## Y₃Mg₂Cd in P-3m1
r²SCAN results
atomic volume: 27.1 Å3/atom